DFT results

When the (H_i + N_i) complex in w-AlN (ground-state configuration in each charge state) is calculated with HSE06 (remark: not checked against measurements), the ε(+1/0) − E_VBM at ΔV/V = -1.5% (hydrostatic) is 1.866 eV, the ε(+1/0) − E_VBM at ΔV/V = +1.5% (hydrostatic) is 1.907 eV, the CTL (+1/0) referenced to the valence band edge, -2% in-plane biaxial strain on (001) is 1.810 eV, the CTL (+1/0) referenced to the valence band edge, +2% in-plane biaxial strain on (001) is 1.692 eV, the (+1/0) charge transition level above the VBM at -1% strain under uniaxial stress along [100], most favorable defect orientation is 1.902 eV and the (+1/0) charge transition level above the VBM at +1% strain under uniaxial stress along [100], most favorable defect orientation is 1.876 eV.
We ran ωB97M-V//ωB97X-D3(BJ) on the gas-phase dissociative electron attachment e⁻ + tmeda → CH3NCH2CH2N(CH3)2 + CH3⁻ (parent molecule: tetramethylethylenediamine) (remark: not checked against measurements) and found that its thermochemical threshold at 0 K is 3.20 eV.
We ran HSE06 on Mg on Zn's site next to a vacancy of Zn in InGaZnO4 in P2/m (Ga and Zn ordered in rows, charge -1, spin 1/2, about C1 symmetry, nucleus: In with 6 O at 2.09 to 2.24 Å, 4.73 Å from the atom with the most spin) (remark: this charge is never the stable one; the isotropic part lacks core polarization) and found that its A(¹¹⁵In) principal value (smallest in magnitude) is -14.2 MHz, its principal ¹¹⁵In hyperfine coupling constant of intermediate magnitude is -16.0 MHz and its largest-magnitude principal value of the ¹¹⁵In hyperfine tensor is -16.1 MHz.
When the reaction HfHCl3(g) + e⁻ → HfHCl2⁺(g) + Cl(g) + 2e⁻ is calculated with CCSD(T)//ωB97X-D3(BJ) (remark: not checked against measurements), the thermochemical threshold at 0 K is 12.97 eV.
When trimethyl(pyrrolidino)silane adsorbed on Ru(0001), with a quarter layer of O in hcp hollows (2×2) (not dissociated, surface concentration 0.99E14 cm-2) is calculated with rev-vdW-DF2 (remark: not checked against measurements), the electronic adsorption energy ΔE_ads, exothermic negative is -1.23 eV.
When a two-atom system of uncharged Cd and Hf in free space (lowest state found, E(AB) − E(A) − E(B)) is calculated with scalar-relativistic PBE0 (remark: not checked against measurements), the potential energy of interaction with the atoms 0.9 Å apart is 405.6 eV and the potential energy of interaction with the atoms 1 Å apart is 251.6 eV.
When the reaction Y* + 3 F* + TMEDA(g) → Y vacancy + YF3(TMEDA)(g) (TMEDA = tetramethylethylenediamine) at a top Y atom (originally bonded to 8 F) on YF3(010) (1.66 nm² cell) is calculated with RPBE//r2SCAN+rVV10 (remark: not checked against measurements), the total reaction energy per atom removed is 2.01 eV.
We ran r2SCAN+rVV10 on the reaction Si-OH + HF → Si-F + H2O of one molecule with one Si-OH bond in a-SiO2 with OH:Si = 1:6 (Si36O75H6 cell) (for a single site chosen for its low-energy transition state, bond length 1.62 Å, the Si under attack bound to 4 O and the departing O to 1 H and 1 Si at 122° to that bond) (remark: the glass is a bond-switching model; the highest of 2 saddles; counted from a lower form of the glass) and found that its ΔE_ZPE at the TS (vs. free gas + empty glass) is 0.07 eV.
When CaCo2Si2 in I4/mmm is calculated with PBEsol (remark: not checked against measurements), the ρ₀λ product along a (constant mean free path approximation) is 17.1 ×10⁻¹⁶ Ω m², the c-axis ρ₀λ figure of merit in the constant-mean-free-path approximation is 11.8 ×10⁻¹⁶ Ω m² and the direction-averaged ρ₀λ product (constant mean free path approximation) is 14.9 ×10⁻¹⁶ Ω m².
When polar orthorhombic (Pca21) Hf0.5Zr0.5O2 with Y on 6.25% of the cation sites, Ge on 3.12% of the cation sites and compensating vacancies on 1.56% of the O sites (stress-free, one quasi-random Zr15Hf14Y2GeO63 cell) is calculated with HSE06 (remark: not checked against measurements), the theoretical VBM–CBM gap (counting any defect levels) is 5.22 eV.
When the reaction O-H* + TiCl4 → O-TiCl3* + HCl (first ligand exchange) on amorphous Ta2O5 with 4.7 OH per nm² (1.27 nm² cell) is calculated with ωB97M-V//r2SCAN+rVV10 (remark: r2SCAN+rVV10 missed its lab check on barriers; a lower path may exist; one patch of a glass that a learned potential made), the activation energy from the adsorbed state is 0.67 eV, the TS energy vs. separated reactants is -0.52 eV, the E_a,rev (from adsorbed products) is 0.62 eV and the overall energy barrier including desorption (largest rise from any state to a later one) is 0.67 eV.
We ran r2SCAN+rVV10 on rescaled rev-vdW-DF2 geometries on the Si-terminated (021) surface of C49-TiSi2 containing one P-on-Ti point defect at a depth of 1.3 Å (axes a < c < b, P relaxes off the site) (remark: the same calculation in rev-vdW-DF2 missed its lab check on pure metals; the real surface would probably be partly covered by its own adatoms; metastable, as the impurity lies lower away from the site; reference state: metastable, as a structure with a displaced host atom lies over 1 eV lower) and found that its energy of segregation from the corresponding site 4.5 Å deep to this site (negative if favorable) is -2.40 eV.
When a-In-Ga-Zn-O (In:Ga:Zn = 4:1:1) containing an H_i defect (realization no. 2 of the 174-atom cell) is calculated with HSE06 + transition-state theory with r2SCAN prefactors (remark: a learned potential made the glass; the activation energy is too high, to judge by measurements), the base-10 logarithm of the defect diffusivity in cm²/s at 100 °C in the +1 charge state is -18.2, the base-10 logarithm of the defect diffusivity in cm²/s at 200 °C in the +1 charge state is -14.8, the base-10 logarithm of the defect diffusivity in cm²/s at 300 °C in the +1 charge state is -12.5 and the base-10 logarithm of the defect diffusivity in cm²/s at 400 °C in the +1 charge state is -10.9.
When an O vacancy near the interface of amorphous Al2O3 on amorphous SiO2 (4.4 Å into the amorphous Al2O3 from interface 1, at a site bonded to 3 Al) is calculated with r2SCAN (remark: one site in one model; includes a wider rearrangement of the stack; the same calculation in HSE06 missed its lab check), the effective Hubbard correlation energy U of the defect at charge 0 is 1.85 eV.
We ran r2SCAN ΔSCF on the O atom (of those within 4 Å) whose 1s level changes most at an O vacancy (charge +2) in amorphous indium gallium zinc oxide with an atomic ratio of In:Ga:Zn = 2:3:1 (remark: not checked against measurements; a learned potential made the glass; without the cell's charged background, about 0.2 eV higher per unit of positive charge; some sites include a lasting rearrangement of the glass) and found that its avg. ΔBE(O 1s) (7 sites, vs. mean O BE of the defect-free film) is 0.19 eV, its shift in O 1s core-electron binding energy (ΔCEBE) from the O average of the film without defects, minimum of 7 sites is -0.40 eV and its highest O 1s core-level shift among 7 sites, relative to the mean O 1s binding energy of the defect-free film is 0.78 eV.
When a two-atom system of uncharged Na and Kr in free space (lowest state found, E(AB) − E(A) − E(B)) is calculated with scalar-relativistic Hartree-Fock (remark: not checked against measurements), the potential energy of interaction with the atoms 3 Å apart is 0.242 eV, the potential energy of interaction with the atoms 3.25 Å apart is 0.169 eV and the potential energy of interaction with the atoms 3.5 Å apart is 0.120 eV.
We ran r2SCAN+rVV10 on tin-doped ZrO2 in the polar Pca2_1 phase, Sn on 25% of cation sites (zero stress, one Zr24Sn8O64 SQS supercell, coherent switching path through the t-phase) and found that its volume per cation site at the transition state is 34.15 Å3 and its theoretical VBM–CBM gap (at the transition state) is 4.05 eV.
We ran PBE0-D3(BJ)//ωB97X-D3(BJ) (ωB97X-V for some structures) on the gas-phase oxidative addition MoCp(CO)(NO) + SiH2Cl2 → Mo(SiH2Cl)CpCl(CO)(NO) (remark: the same calculation in ωB97M-V missed its lab check on activation energies) and found that its activation enthalpy ΔH‡ at 298 K for the singlet pathway from isolated reactants is -70.1 kJ/mol.
When the intermediate in the aqueous cleavage of the Si-H bond of Si(OSiH3)(SiH3)2-H (a cluster model of silicon's native oxide) by HF (3 further explicit waters, etchant at 1 mol/L, associative path; at this point: adduct) is calculated with ωB97M-V/SMD//B3LYP-D4, the Si-H Wiberg bond order (bond to the leaving group) is 0.89, the IAO partial charge of the central Si is 0.76 e, the IAO charge on the leaving H is -0.17 e and the WBI of the newly formed Si–F bond is 0.41.
When oxygen vacancy (V_O) in amorphous indium gallium zinc oxide with In:Ga:Zn = 5:1:6 (realization no. 5 of the 162-atom cell) is calculated with DD-PBE0 (remark: a learned potential made the glass; not checked against measurements), the long-range migration barrier from the lowest-energy site, charge state +2 is 1.15 eV.
When the gas-phase dissociative electron attachment e⁻ + SiH(NH2) → SiH⁻ + NH2 is calculated with B2GP-PLYP-D3(BJ)//ωB97X-D3(BJ) (remark: not checked against measurements), the thermochemical threshold at 0 K is 3.32 eV.
We ran B2GP-PLYP-D3(BJ)//ωB97X-D3(BJ) on the removal of NCO from gaseous Hf(NCO)4 to leave Hf(NCO)3 (remark: not checked against measurements) and found that its bond dissociation energy (BDE) at 0 K is 5.73 eV.
When a free-standing 0.87 nm diameter [100] nanowire of PtAl in P213 (20 atoms per repeat, as Al10Pt10) is calculated with PBEsol on rescaled r2SCAN geometries (remark: not checked against measurements), the formation energy per atom relative to the parent bulk crystal at 0 K is 0.820 eV atom⁻¹ and the excess energy per unit nominal surface area at 0 K is 1.98 J m⁻².
When the Cu_i defect in 3C-SiC in F-43m (in the lowest-energy configuration along its migration path) is calculated with PBEsol (remark: not checked against measurements), the elastic dipole P at charge +1, Fermi level at the valence band maximum, with P_ij = P δ_ij (positive for expansion of the host) is 14.0 eV.